DFT results

- solid Ti(C12H20N)(C7H7) (C12H20N has SMILES CC(C)(C)c1ccc(C(C)(C)C)[n-]1, C7H7 has SMILES C1=CC=C[CH-]C=C1), molecular crystal, space group P21/c, 4 formula units per primitive cell, hypothetical packing copied from the Zr analogue: rev-vdW-DF2 density 1.255 g/cc, unit-cell length along the unique axis 28.924 Å
- wurtzite AlN with Mg on 25% of the cation sites and Hf on 25% of the cation sites, with the dopants confined to every second basal plane, stress-free, Al24Mg12Hf12N48 cell: r2SCAN+rVV10 density 5.381 g/cc, effective polar phonon frequency perpendicular to the c axis 565 cm⁻¹, effective IR-active phonon frequency for E ∥ c 508 cm⁻¹
- wurtzite GaN alloyed with Sc at 41.7% of the cation sites, stress-free, one quasi-random Ga28Sc20N48 cell: r2SCAN+rVV10 density 4.890 g/cc, effective polar phonon frequency perpendicular to the c axis 537 cm⁻¹, effective IR-active phonon frequency for E ∥ c 457 cm⁻¹
- tetragonal (P42/nmc) HfO2 with Ca on 6.25% of the cation sites and Mo on 6.25% of the cation sites, stress-free, one quasi-random Hf28Ca2Mo2O64 cell: r2SCAN+rVV10 (remark: the tetragonal cell is distorted, and is tetragonal only on average) density 9.775 g/cc
- NiSi2 in Fm-3m, randomly located silicon vacancy defects (V_Si), 12.1 per 100 lattice sites, or 18% of the Si sites: PBEsol (remark: not fully relaxed) density 4.79 g/cc, volume dilatation referred to a perfect lattice of as many sites (uncertain by no less than 0.5 percentage points) -7.3 %
- O-deficient, Dy-doped monoclinic HfO2 (P21/c), 18.8% of cation sites holding Dy and 4.69% of O sites empty for charge neutrality, stress-free, one quasi-random Hf26Dy6O61 cell: r2SCAN+rVV10 density 9.675 g/cc, effective polar vibrational mode frequency 332 cm⁻¹
- solid La(C11H17)3 (C11H17 has SMILES CCc1c(C)c(C)[c-](C)c1C), molecular crystal, space group P-1, 2 formula units per primitive cell: rev-vdW-DF2 density 1.394 g/cc
- PtAl in P213, aluminum atoms randomly occupying platinum lattice sites, 6.2 per 100 lattice sites, or 12% of the Pt sites: PBEsol density 11.4 g/cc, volume dilatation referred to a perfect lattice of as many sites (uncertain by no less than 0.5 percentage points) 1.9 %
- O-deficient, Ga-doped monoclinic Hf0.5Zr0.5O2 (P21/c), 6.25% of cation sites holding Ga and 1.56% of O sites empty for charge neutrality, clamped to the polar phase's (111) plane at -2% biaxial strain, in its own lowest orientation, one quasi-random Hf15Zr15Ga2O63 cell: r2SCAN+rVV10 (remark: the monoclinic phase is strongly distorted) density 7.879 g/cc, effective polar vibrational mode frequency 303 cm⁻¹
- wurtzite-structure GaN containing 8.33 at.% zinc and 8.33 at.% silicon relative to total cations, (0001) film at -2% biaxial strain, one quasi-random Ga40Zn4Si4N48 cell: r2SCAN+rVV10 density 6.124 g/cc, effective polar phonon frequency perpendicular to the c axis 581 cm⁻¹, effective IR-active phonon frequency for E ∥ c 549 cm⁻¹
- O-deficient, Ba-doped monoclinic ZrO2 (P21/c), 3.12% of cation sites holding Ba and 1.56% of O sites empty for charge neutrality, clamped to the polar phase's (001) plane at +2% biaxial strain, in its own lowest orientation, one quasi-random Zr31BaO63 cell: r2SCAN+rVV10 density 5.806 g/cc, effective polar vibrational mode frequency 341 cm⁻¹
- wurtzite ZnO with uncompensated vacancies on 6.25% of the O sites, stress-free, Zn48O45 cell: r2SCAN+rVV10 density 5.884 g/cc, effective polar phonon frequency perpendicular to the c axis 390 cm⁻¹, effective IR-active phonon frequency for E ∥ c 375 cm⁻¹
- wurtzite-structure AlN containing 8.33 at.% calcium and 8.33 at.% silicon relative to total cations, (0001) film at -2% biaxial strain, one quasi-random Al40Ca4Si4N48 cell: r2SCAN+rVV10 density 3.348 g/cc, effective polar phonon frequency perpendicular to the c axis 665 cm⁻¹, effective IR-active phonon frequency for E ∥ c 601 cm⁻¹
- tetragonal (P42/nmc) ZrO2 with Al on 6.25% of the cation sites and compensating vacancies on 1.56% of the O sites, clamped to the polar phase's (111) plane at -3% biaxial strain, in its own lowest orientation, one quasi-random Zr30Al2O63 cell: r2SCAN+rVV10 (remark: the tetragonal cell is distorted, and is tetragonal only on average) density 5.929 g/cc, effective polar vibrational mode frequency 242 cm⁻¹
- solid Ga(C8H20N3)H2 (C8H20N3 has SMILES CN(C)CC[N-]CCN(C)C), molecular crystal, space group Pbcn, 4 formula units per primitive cell: rev-vdW-DF2 density 1.293 g/cc, shortest cell axis length 9.387 Å, lattice constant along the cell axis of intermediate length 10.859 Å, largest lattice constant 11.593 Å
- t-Hf0.5Zr0.5O2:Be (P42/nmc) with 3.12% Be on the cation sublattice and 1.56% charge-compensating V_O on the O sublattice, clamped to the polar phase's (001) plane at -2% biaxial strain, in its own lowest orientation, one quasi-random Zr16Hf15BeO63 cell: r2SCAN+rVV10 density 8.251 g/cc, effective polar vibrational mode frequency 232 cm⁻¹